Simulation summary

β-Ga2O3 [C2/m], Na on Ga's site, in its lowest form at each charge by HSEsol (remark: not checked against measurements) -> V_rel (q = 0) 8.0 Å3, dE_f/dε for biaxial strain in the (001) plane, tension positive, q = 0 -122 meV/%, formation energy change per unit tensile strain under [100] uniaxial stress, defect charge 0 28 meV/%